Calculated properties

At the r2SCAN meta-GGA level, Lu1 O4 V1 (No. 63) shows a formation enthalpy of -3.2 eV atom⁻¹.
At the DFT-LDA level, B1 Hf1 (No. 63) shows a mean density of states in a window of roughly ±0.2 eV centred on EF of 0.600 states/eV per atom and a mean carrier speed at the Fermi energy of 3.971 10⁵ m/s.